[rev-vdW-DF2] a 6-atom Mg cluster on bare rutile TiO2(110), lowest form found, unreacted with the surface (remark: the same calculation in r2SCAN+rVV10 missed its lab check; a larger cell may hold a lower, longer shape; rests on an intact structure that is metastable against reacting with the surface; depends on the slab's thickness): energy gain per atom on clustering of isolated adatoms (positive if clustering is favorable) = -0.38 eV, formation energy per atom relative to the bulk metal = -0.42 eV, average binding energy per atom of the supported cluster, free-atom reference (positive = bound) = 1.80 eV, ΔE of fission into supported clusters of size 4 and 2 = -1.51 eV, ΔE of fission into supported clusters of size 3 and 3 = -1.51 eV
[RPBE] cluster of 5 Sb atoms on the bare ZrN(100) surface, lowest form found, unreacted with the surface (remark: the same calculation in r2SCAN+rVV10 missed its lab check; the flat form isn't level): energy gain per atom on clustering of isolated adatoms (positive if clustering is favorable) = 0.06 eV, average binding energy per atom of the supported cluster, free-atom reference (positive = bound) = 2.64 eV, ΔE of fission into supported clusters of size 3 and 2 = 0.36 eV
[rev-vdW-DF2] a 2-atom Co cluster on Si(111), with one H on each top Si atom, lowest form found, including any reaction with the surface (remark: the same calculation in r2SCAN+rVV10 missed its lab check; an atom lies within the surface; the lowest form lies wholly beneath the top layer; it reacts with the surface, and a lower structure may well be missing): energy gain per atom on clustering of isolated adatoms (positive if clustering is favorable) = 0.26 eV, formation energy per atom relative to the bulk metal = 1.33 eV
[rev-vdW-DF2] Sb_n cluster (n = 5) on a clean wurtzite ZnO(10-10) slab, lowest form found, unreacted with the surface (remark: the same calculation in r2SCAN+rVV10 missed its lab check): energy gain per atom on clustering of isolated adatoms (positive if clustering is favorable) = 0.89 eV, E_detach (one atom to an isolated adatom) = 0.60 eV, average binding energy per atom of the supported cluster, free-atom reference (positive = bound) = 2.81 eV, ΔE of fission into supported clusters of size 3 and 2 = 0.30 eV
[r2SCAN+rVV10] supported Sn_5 cluster on W(110) with a half-monolayer (2×1) adlayer of O in 3-fold hollows, lowest form found, unreacted with the surface (remark: this method missed its lab check; the flat form isn't level): energy gain per atom on clustering of isolated adatoms (positive if clustering is favorable) = -0.04 eV, average binding energy per atom of the supported cluster, free-atom reference (positive = bound) = 3.54 eV, ΔE of fission into supported clusters of size 3 and 2 = -0.24 eV
[PBEsol] Au_2/β-Si3N4(10-10) with surface NH2 and NH densities of 4.5 and 4.5 nm⁻², respectively, lowest form found, unreacted with the surface (remark: the same calculation in r2SCAN+rVV10 missed its lab check; may include a change of the surface itself): energy gain per atom on clustering of isolated adatoms (positive if clustering is favorable) = 1.43 eV, E_detach (one atom to an isolated adatom) = 2.85 eV, formation energy per atom relative to the bulk metal = 1.09 eV, average binding energy per atom of the supported cluster, free-atom reference (positive = bound) = 2.65 eV
[r2SCAN+rVV10] cluster of 6 Ni atoms on Pt(111), lowest form found, unreacted with the surface (remark: this method missed its lab check; the program warned about an electronic state): energy gain per atom on clustering of isolated adatoms (positive if clustering is favorable) = 0.27 eV, E_detach (one atom to an isolated adatom) = 0.53 eV, formation energy per atom relative to the bulk metal = 0.40 eV, average binding energy per atom of the supported cluster, free-atom reference (positive = bound) = 4.45 eV, ΔE of fission into supported clusters of size 4 and 2 = 1.12 eV, ΔE of fission into supported clusters of size 3 and 3 = 0.65 eV
[RPBE] cluster of 6 Sb atoms on Rh(111), lowest form found, unreacted with the surface (remark: the same calculation in r2SCAN+rVV10 missed its lab check; a larger cell may hold a lower, longer shape): energy gain per atom on clustering of isolated adatoms (positive if clustering is favorable) = -0.15 eV, E_detach (one atom to an isolated adatom) = -0.50 eV, average binding energy per atom of the supported cluster, free-atom reference (positive = bound) = 3.83 eV, ΔE of fission into supported clusters of size 4 and 2 = -0.66 eV, ΔE of fission into supported clusters of size 3 and 3 = -0.76 eV